Simulation summary

Calculations on polar Pca2₁ HfO2 containing Tm on 6.25% of cation sites together with compensating O-site vacancies on 1.56% of O sites (stress-free, one Hf30Tm2O63 SQS, monodomain, 1 = long axis, 3 = polarization direction with fluorite as the nonpolar reference) with r²SCAN+rVV10 (remark: not checked against measurements) yield a C44 of 92 GPa, a C55 of 88 GPa and a C66 of 126 GPa.

With DFT (PBEsol), we obtain for the polar Pca2₁ phase of HfO2 with 6.25 cat.% La and compensating vacancies on 1.56% of O sites, the La filling adjacent cation planes perpendicular to b in turn (zero external stress, Hf30La2O63 periodic cell, one domain, index 1 for the long axis and 3 for the polar axis, pointing along P relative to fluorite) (remark: not checked against measurements) a C44 of 86 GPa, a C55 of 78 GPa and a C66 of 114 GPa.